Calculated properties

When Cd2Si2As3Br3 (space group Cm, no. 8) is calculated with r2SCAN+rVV10, the density of states within about 0.2 eV of the Fermi level is 0.138 states/eV per atom.
When NaCl-type cadmium telluride is calculated with WC, the density of states within about 0.2 eV of the Fermi level is 0.437 states/eV per atom and the mean Fermi velocity is 5.903 10⁵ m/s.
We ran GGA-PBEsol on rubidium molybdenum ruthenium arsenide (RbMoRuAs2) (space group I-4m2, no. 119) (+2.4% uniaxial strain along [110]) and found that its density of states within about 0.2 eV of the Fermi level is 0.632 states/eV per atom.
When Janus PtSSe is calculated with GGA-PBEsol (remark: doubtful), the density of states within about 0.2 eV of the Fermi level is 0.163 states/eV per atom.
When iridium platinum nickel silicide (IrPt2Ni2Si4) (space group P3m1, no. 156) is calculated with GGA-PBEsol, the density of states within about 0.2 eV of the Fermi level is 0.437 states/eV per atom.
When NaLiGa8 (space group C2/m) is calculated with GGA-PBEsol, the density of states within about 0.2 eV of the Fermi level is 0.209 states/eV per atom.
We ran WC on platinum vanadium silicide (Pt4VSi3) (space group Pm, no. 6) (remark: doubtful: it relaxed to a cell whose proportions differ from the given one's by over 8%) and found that its density of states within about 0.2 eV of the Fermi level is 0.542 states/eV per atom, its spin polarisation near the Fermi level is 31.26 % and its largest spin moment on one atom is 1.648 μB.
We ran GGA-PBEsol on TaTi3Si3Ge (space group Pm) and found that its density of states within about 0.2 eV of the Fermi level is 0.597 states/eV per atom.
When LiYInP2 (space group Pmmm) (on the lattice of LiYAgP2) is calculated with LAK (remark: doubtful: the k-mesh, or the interpolation on it, may be too coarse), the density of states within about 0.2 eV of the Fermi level is 0.308 states/eV per atom.
When strontium iron hafnium oxide (SrFe2HfO6) (space group P4/mmm, no. 123) is calculated with DFT-LDA, the density of states within about 0.2 eV of the Fermi level is 0.556 states/eV per atom, the spin polarisation near the Fermi level is -59.62 % and the largest spin moment on one atom is 1.351 μB.
We ran RPBE on ruthenium and found that its density of states within about 0.2 eV of the Fermi level is 0.869 states/eV per atom and its mean Fermi velocity is 6.159 10⁵ m/s.
When ordered In0.5Al0.5BN2 (space group P3m1, no. 156) (on the lattice of GaAlB2N4) is calculated with r2SCAN+rVV10, the density of states within about 0.2 eV of the Fermi level is 0.039 states/eV per atom.